cobalt monogermanide (P6/mmm, no. 191) / PBEsol+DMFT / largest lasting moment of a d shell in the paramagnet: 0.097 μB / largest instantaneous moment of a d shell: 1.371 μB / mass enhancement of the quasiparticles: 1.276
AgH6LiNaRh (F-43m, no. 216) / PBEsol+DMFT / largest lasting moment of a d shell in the paramagnet: 0.023 μB / largest instantaneous moment of a d shell: 1.059 μB
Y3PdLi2 (P4/mmm) / PBEsol+DMFT / largest lasting moment of a d shell in the paramagnet: 0.017 μB / largest instantaneous moment of a d shell: 0.759 μB / mass enhancement of the quasiparticles: 1.002
PtSSe3Ti (Pm, no. 6), +0.75% equibiaxial strain in (100) / PBEsol+DMFT / largest lasting moment of a d shell in the paramagnet: 0.033 μB / largest instantaneous moment of a d shell: 1.477 μB
NbSeTi (P4/nmm, no. 129) / PBEsol+DMFT / largest lasting moment of a d shell in the paramagnet: 0.084 μB / largest instantaneous moment of a d shell: 1.735 μB / mass enhancement of the quasiparticles: 1.147
Cu2MnSe4Si (I-42m, no. 121), ε_biax = +1.6% in the (001) plane, all other strains zero / PBEsol+DMFT / largest lasting moment of a d shell in the paramagnet: 4.839 μB / largest instantaneous moment of a d shell: 4.856 μB
CaMn2Sn2 (I4/mmm, no. 139), constrained to the BaMn2Sn2 lattice / PBEsol+DMFT / largest lasting moment of a d shell in the paramagnet: 3.597 μB / largest instantaneous moment of a d shell: 3.716 μB
cobalt orthovanadate (P-1, no. 2) / PBEsol+DMFT / largest lasting moment of a d shell in the paramagnet: 2.872 μB / largest instantaneous moment of a d shell: 2.903 μB